Compound & Symmetry & System & Method & E_surf [J/m²] \\
\hline
V2BaO6 (010) surface & C2/m & top layer V2BaO6, then V2BaO6 & r2SCAN meta-GGA & 0.33 \\
hexagonal FeGe (10-11) surface & P6/mmm & top layer a half layer of Fe, then Ge & r2SCAN meta-GGA & 1.51 \\
hexagonal TiB2 (10-10) surface & - & top layer a half layer of Ti, then B & r2SCAN meta-GGA & 4.32 \\
TiCuB & Cmcm & (100) surface, ending in TiCuB over TiCuB & r2SCAN meta-GGA & 2.98 \\
CO2 (100) surface & P42/mnm & top layer O, then C & r2SCAN+rVV10 & 0.14 \\
MoK2O4 (001) surface & C2/m & top layer 2 O, then KMo & r2SCAN meta-GGA & 0.35 \\
Os4Al13 & C2/m & (001) surface, ending in Al over Al and Al & r2SCAN meta-GGA & 1.66 \\
SrZrSi2O7 & P21/c & (010) surface, ending in SrZr over O & r2SCAN meta-GGA & 1.38 \\
SrPtAuSn2 & P4/nmm & (001) surface, ending in half a plane of Au over Sn & r2SCAN meta-GGA & 0.86 \\
GaCoCe (20-1) surface & C2/m & top layer Ce, then Ga & r2SCAN meta-GGA & 1.26 \\
Ni3Zn2O8 (10-10) surface & P63mc & top layer a half layer of O, then O & r2SCAN+U & 1.72 \\
paramontroseite VO2 (101) surface & - & top layer O, then VO & r2SCAN meta-GGA & 0.53 \\
MoZrGe (001) surface & Pnma & top layer Zr, then Ge & r2SCAN meta-GGA & 2.29 \\
AuRb (100) surface & Pm-3m & top layer a half layer of Au, then Rb & r2SCAN meta-GGA & 0.34 \\
Nb3NaO8 (011) surface & Ibam & top layer O, then O & r2SCAN meta-GGA & 0.86 \\
MoMgBa2O6 (111) surface & Fm-3m & top layer a half layer of Mg, then BaO3 & r2SCAN meta-GGA & 1.22 \\
Au2Y (001) surface & I4/mmm & top layer Au, then Y & r2SCAN meta-GGA & 1.34 \\
K2InCl5·H2O (210) surface & Pnma & top layer H, then KClO & r2SCAN meta-GGA & 0.12 \\
InHg2AgS4 (001) surface & I-42m & top layer a half layer of Hg, then 2 S & r2SCAN+rVV10 & 0.30 \\
CrSrF6 (11-1) surface & C2/m & top layer 2 F, then SrCrF2 & r2SCAN+U & 0.23 \\
CdTmCsTe3 (021) surface & Cmcm & top layer a half layer of Tm, then Te & r2SCAN+rVV10 & 0.53 \\
WZr2Si2 (100) surface & P4/mbm & top layer Zr, then Si & r2SCAN meta-GGA & 2.65 \\
LaSi5 & C2/m & (010) surface, ending in LaSi5 over LaSi5 & r2SCAN meta-GGA & 1.10 \\
Al9Fe2 (111) surface & P21/c & top layer Al, then Al and 2 Al & r2SCAN meta-GGA & 1.31 \\
AlCs3Te3 (100) surface & P21/c & top layer Cs, then CsTe & r2SCAN+rVV10 & 0.20 \\
Sn3Ba2O8 (31-1) surface & C2/m & top layer O, then O and Sn & r2SCAN meta-GGA & 0.73 \\
CsCl-type RuSi (111) surface & Pm-3m & top layer a half layer of Ru, then Si & r2SCAN meta-GGA & 2.13 \\
Au2Ca (001) surface & Imma & top layer 2 Au, then Ca & r2SCAN meta-GGA & 0.96 \\
ZrCu4Ag & F-43m & (100) surface, ending in half a plane of Ag over 2 Cu & r2SCAN meta-GGA & 1.76 \\
Ca3Mn2O6 & I4/mmm & (103) surface, ending in Ca over 2 O & r2SCAN+U & 1.16 \\
CuCrSnS4 & Imma & (110) surface, ending in half a plane of Cu over S & r2SCAN meta-GGA & 0.59 \\
full-Heusler MnCo2Ge (111) surface & - & top layer a half layer of Mn, then Co & r2SCAN meta-GGA & 2.44 \\